Computed values

Task: estimate the r2SCAN meta-GGA result for terbium-doped tetragonal Hf0.5Zr0.5O2 (space group P42/nmc) with Tb on 12.5% of its cation sites and compensating vacancies on 3.12% of its O sites (relaxed lattice parameters and positions (zero stress), one Hf14Zr14Tb4O62 SQS, no configurational averaging) (remark: not checked against measurements; the tetragonal cell is distorted, and is tetragonal only on average; nearer to cubic than to tetragonal).
Answer: mean optical permittivity 4.81

Task: estimate the r2SCAN meta-GGA result for an O vacancy holding one H (charge 0; as H on metal; the missing O was bonded to 1 In and 3 Zn; nearest metals Zn at 1.7 Å, Zn at 1.9 Å, Zn at 2.6 Å, In at 2.7 Å and Ga at 3.2 Å) in non-crystalline InGaZnO4 (remark: not checked against measurements; a learned potential made the glass; this form is never the stable one in HSE06).
Answer: standard deviation of the whole ESR pattern from In, Ga and H hyperfine splittings 138.6 mT, standard deviation of the whole ESR pattern from In, Ga and H hyperfine splittings (without the nucleus that adds most) 14.0 mT and participation ratio of the spin (as a share of a cell of about 170 atoms) 0.041

Task: estimate the r2SCAN+rVV10 result for the reaction Si3H8(g) → Si2H5* + SiH3* (dissociative adsorption; Si2H5 goes to the Si atom and SiH3 to the Ge atom) at neighbouring atoms of two dimers in one row (bare Si and bare Ge) on otherwise H-covered Si(001)-2×1 (2.36 nm² cell).
Answer: Si-Si distance at the transition state (a bond that the reaction forms) 2.75 Å, Si-Ge distance at the transition state (a bond that the reaction forms) 3.20 Å, Si-Si distance at the transition state (a bond that the reaction breaks) 2.38 Å and lower bound on the transition state's imaginary frequency 39 cm-1

Task: estimate the CCSD(T)//ωB97X-D3(BJ) result for the gas-phase EI fragmentation pathway GeH3(SiH3) + e⁻ → GeH2(SiH3) + H⁺ + 2e⁻ (remark: not checked against measurements).
Answer: thermochemical threshold energy at 0 K 17.09 eV

Task: estimate the CCSD(T)//PBE0-D3(BJ) result for the gas-phase reaction CH3N(CH3)CH2CH2NCH2 → CH3N(CH3)CHCH2 + CH2NH (remark: not checked against measurements).
Answer: reaction enthalpy at 298 K 55.3 kJ/mol

Task: estimate the r2SCAN+rVV10 result for rutile TiO2 with 3 Hf for Ti in 8 formula units (one quasi-random cell, stress-free, space group Imm2) (remark: not checked against measurements).
Answer: effective coordination number of Hf 6, largest displacement of Hf from its ideal site 0.06 Å and largest displacement of O from its ideal site 0.13 Å

Task: estimate the r2SCAN meta-GGA result for Al at the Σ5 (210)[001] symmetric tilt grain boundary of Rh (fcc) (replacing Rh, 6.19 solute atoms per nm²).
Answer: shortest Al-Rh distance 2.34 Å, Bader charge of the Al solute 2.08 e and expansion normal to the boundary, relative to the clean one -0.13 Å

Q: What does GGA-PBEsol give for the copper vacancy at the aluminum/copper-terminated (001) face of CuAl in the C2/m structure (most stable ideal bulk termination, β = 125° cell setting) (remark: the same calculation in r2SCAN missed its lab check on pure metals' adatoms)?
A: The migration barrier (along [0-10]) is 0.74 eV and the activation energy of diffusion, formation plus migration (along [0-10], stoichiometric crystal at 300 °C) is 0.90 eV.

Q: What does r2SCAN+rVV10//rev-vdW-DF2 give for MoCl5(ads) → MoCl4(ads) + Cl(ads) on Mo3Si(110) (Si termination, I precoverage 5.2 nm⁻²) (in-plane cell area 1.35 nm²) (remark: the same calculation in rev-vdW-DF2 missed its lab check on clean surfaces' barriers; any barrier to entering the layer is left out)?
A: The energy of the transition state relative to the gas-phase reactant is -1.60 eV.

Q: What does transition-state theory on optB88-vdW//r2SCAN+rVV10 give for the reaction C2H5* + H2 → C2H6 + H* at a full inhibitor layer of iodoethane (bound by EtI + H* → C2H5* + HI; 4.5 per nm²) on amorphous Al2O3 surface bearing 7.2 OH groups per nm² (cell footprint 1.11 nm², gas pressure set to 10 Pa) (remark: r2SCAN+rVV10 missed its lab check on layers' densities and losses; one patch of a glass that a learned potential made; the slab has a lower form; with estimated vibrations)?
A: The log10 of the net rate per site in s⁻¹, ignoring competing reactions (150 °C) is -39.1, the log10 of the net rate per site in s⁻¹, ignoring competing reactions (250 °C) is -31.2, the log10 of the net rate per site in s⁻¹, ignoring competing reactions (350 °C) is -25.9 and the log10 of the net rate per site in s⁻¹, ignoring competing reactions (450 °C) is -22.1.

Q: What does binary-encounter-Bethe (BEB) theory on Hartree-Fock orbitals with an ωB97M-V threshold give for gaseous Al(allyl)2 (name: bis(allyl)aluminium) (remark: not checked against measurements)?
A: The peak total electron-impact ionization cross section is 18.4 Å² and the electron energy at the peak of the ionization cross section is 67 eV.

Task: estimate the PBEsol ΔSCF on HSE06 geometries result for a Si atom (bonded to 3 O at 1.60 to 1.63 Å and 1 N at 1.70 Å; 3.0 Å from the defect's centre; 0.9 Å into the amorphous Si4O5N2 from the interface) at an N vacancy (charge -1; 3.0 Å into the amorphous Si4O5N2 from the interface) in a stack of Si4O5N2/Si(001) (remark: atoms' shifts narrowly missed their lab check; one small model of the interface; atoms move off their sites; the frozen core made Si's shifts 12% too large in test molecules).
Answer: core-level Si 2p binding-energy shift (relative to the same atom without the defect) -0.05 eV, initial-state part of the Si 2p shift (relative to the same atom without the defect) 0.01 eV and final-state (screening) part of the Si 2p shift (relative to the same atom without the defect) -0.06 eV

Task: estimate the CCSD(T)//ωB97X-D3(BJ) result for the gas-phase dissociative ionization e⁻ + ZrCpH3 → ZrCpH2⁺ + H + 2 e⁻ (remark: not checked against measurements).
Answer: thermochemical threshold energy at 0 K 9.42 eV

Q: What does HSE06-D3(BJ) on r2SCAN+rVV10 geometries give for an isolated Ar atom on suspended monolayer h-BN with one N monovacancy (the relaxed defect's two sides differ, and one is called the upper) (remark: r2SCAN+rVV10 missed its lab check on the few such cases measured; partly strain, at r2SCAN+rVV10's lattice constant)?
A: The energy relative to the free gas (at the transition state for passing through) is 8.72 eV and the barrier to pass through the sheet from its physisorption well on the upper side is 8.83 eV.

Task: estimate the harmonic transition-state theory on RPBE//rev-vdW-DF2 result for splitting of Ir(C2H4)(CO)3* into co-products Ir(CO)3* and C2H4* on the (111) face of iridium (remark: a ligand is bound by another atom than usual; an earlier saddle may be higher).
Answer: log10 of the forward rate constant in s⁻¹ (200 °C) 3.3, log10 of the forward rate constant in s⁻¹ (300 °C) 5.1 and log10 of the forward rate constant in s⁻¹ (400 °C) 6.5

Q: What does r2SCAN+rVV10//rev-vdW-DF2 give for decomposition of adsorbed SiHCH3 to adsorbed CH3 and adsorbed SiH on Co/Si-terminated CoSi(100) (remark: the same calculation in rev-vdW-DF2 missed its lab check; the slab's lower magnetic state isn't used)?
A: The activation barrier from the adsorbed reactant is 1.11 eV.

Task: estimate the r2SCAN-D4/SMD//B3LYP-D4 result for the aqueous cleavage of the Si-Ge bond of SiH2(GeH3)-GeH3 (a cluster model of SiGe) by HF with HCl (3 further explicit waters, etchant at 1 mol/L, its parts already together, direct path with no adduct) (remark: this method missed its lab check; ωB97M-V's barriers for Ge and SiGe are far above those from measured etch rates).
Answer: Gibbs energy barrier at 25 °C (largest rise from the reactants or any minimum reached first) 116.6 kJ/mol and log10 of the Eyring rate per bond in s⁻¹ (25 °C, 1 mol/L of preassociated etchant) -7.6

Q: What does RPBE//r2SCAN+rVV10 give for the reaction Zn* + F* + Si(CH3)3(OCH3)(g) → Zn(OCH3)* + SiF(CH3)3(g) at a top Zn atom (originally bonded to 5 F) on (110)-oriented ZnF2 surface (surface area of 1.65 nm² per cell) (remark: not checked against measurements)?
A: The reaction energy of the ligand's uptake is -0.33 eV.

Task: estimate the HSE06 on r2SCAN geometries result for Si substituting for As at the Ga core of a 30° Shockley partial in gallium monoarsenide [F-43m, #216] (Burgers vector 1/6⟨112⟩, line along ⟨110⟩, glide plane (111), core structure: glide set, with its core atoms paired along the line, one defect per 16.0 Å of line) (remark: not checked against measurements).
Answer: most stable charge state (at the core, Fermi level at mid-gap) 1 e and most stable charge state (in the bulk, Fermi level at mid-gap) -1 e

Task: estimate the HSE06 ΔSCF on r2SCAN+rVV10 geometries result for a surface O atom (bonded to H and Si, and to Al of the adsorbate; donating an H bond to O; 0.1 Å below the adsorbate-free surface's top heavy atom) beside intact adsorbed AlMe2Cl on hydroxylated α-cristobalite SiO2(101) (single silanols, 4.9 OH/nm²) (surface coverage 0.61 nm⁻²) (remark: its lab check passed, but had no case like this).
Answer: core-level O 1s binding energy (from the vacuum level of the adsorbate-free surface, calibrated to one measured line) 539.60 eV and core-level O 1s binding-energy shift (relative to the substrate's own line) 1.65 eV

Q: What does r2SCAN-D4/SMD//B3LYP-D4 give for the aqueous cleavage of the Si-Si bond of Si(OH)-Si across the dimer of a nine-atom cage cut from Si(100) and capped with H (a cluster model of silicon) by water (+3 explicit H2O, pure H2O, direct, no adduct) (remark: this method missed its lab check; the change with temperature is unreliable; a lower path may exist)?
A: The log10 of the Eyring rate per bond in s⁻¹ (80 °C, in pure water) is 1.6 and the log10 of the Eyring rate per bond in s⁻¹ (160 °C, in pure water) is 2.1.

Q: What does GGA-PBEsol give for a cluster of 2 W atoms on a MoTe2 monolayer (most stable structure located, not reacted with the substrate) (remark: the same calculation in r2SCAN+rVV10 missed its lab check; an atom lies within the surface; includes the cost of raising sunken adatoms to the surface; rests on an intact structure that is metastable against reacting with the surface)?
A: The binding energy per atom against isolated adatoms (positive if bound) is -1.77 eV and the energy to detach one atom as an isolated adatom is -3.54 eV.

Q: What does rev-vdW-DF2 give for the band of the N-C stretch of CH3 bonded to N (mixed with the C-C stretch of CH3 bonded to C; 3 modes per cell) at the reacting site after the step Si-H* + Hf(NEtMe)4 → Si-Hf(NEtMe)3* + HNEtMe on H-terminated Si(111) (one H per surface Si atom) (in-plane cell area of 1.2 nm²) (remark: the product may have lower forms)?
A: The mean length of the stretching bonds is 1.459 Å.

Q: What does r2SCAN meta-GGA give for Mg at the Cu/β-Si3N4 coincidence phase boundary, (111) plane of Cu against (0001) plane of β-Si3N4 (most favourable interstitial site, a single solute atom per 0.50 nm², 9:1 in-plane cell ratio, misoriented by 0°, Si3N4 strained -0.3%/-0.3%) (remark: not checked against measurements; an idealized interface, with no sites tried inside the Si3N4)?
A: The segregation energy from a substitutional site in bulk Cu (negative if bound) is -0.50 eV.